Simulation summary

Compound	System	Method	Remark	Elastic constant C11 [GPa]	Elastic constant C22 [GPa]	Elastic constant C33 [GPa]	Elastic constant C23 [GPa]	Elastic constant C13 [GPa]	Elastic constant C12 [GPa]
polar orthorhombic (Pca21) Hf0.5Zr0.5O2 with Gd on 12.5% of the cation sites and Ta on 12.5% of the cation sites	stress-free, one quasi-random Hf12Zr12Gd4Ta4O64 cell, single domain, axis 1 the long one and 3 along the polarization as counted from fluorite	r2SCAN+rVV10	not checked against measurements	344	379	354	123	101	137